DFT results

[r²SCAN molecular dynamics] molybdenum (110) (clean starting surface, added sulfur coverage 3.6 nm⁻²), recoil ejection of Mo from the surface, out-of-plane outward kick to Mo, recoil energy 8.081 eV, surface bonds 10 Mo-Mo and 1 Mo-S, 1.68 Å below the highest atom, 0.84 nm² cell, T 0 K, one MD run: kinetic energy of Mo along the surface normal at t = 14.41 fs = 6.98 eV, kinetic energy of Mo along the surface normal at t = 26.91 fs = 5.71 eV, kinetic energy of Mo along the surface normal at t = 43.68 fs = 4.44 eV, kinetic energy of Mo along the surface normal at t = 62.7 fs = 3.38 eV, kinetic energy of Mo along the surface normal at t = 80.9 fs = 2.51 eV, kinetic energy of Mo along the surface normal at t = 106.01 fs = 1.67 eV